compound; system; functional; remark; ¹¹⁵In nuclear quadrupole coupling constant [MHz]; η_EFG; net spin within the atom's Voronoi cell [electrons]; spin-up minus spin-down s occupation in the atom's PAW sphere [electrons]; site-projected net spin of p character (PAW sphere) [electrons]; atomic d spin population ρd (PAW sphere) [electrons]
bixbyite In2O3; magnesium–titanium complex (Mg_{In}–Ti_{In}), charge +1, spin 1/2, on the In site with 6 O at a mean 2.18 Å and the In site with 6 O at a mean 2.19 Å, about C1 symmetry, nucleus: In with 6 O at 2.10 to 2.48 Å, 4.6 Å from the atom with the most spin; HSE06 hybrid DFT; a lower, rearranged state exists; -136; 0.80; 0.001; -0.003; -0.001; 0.004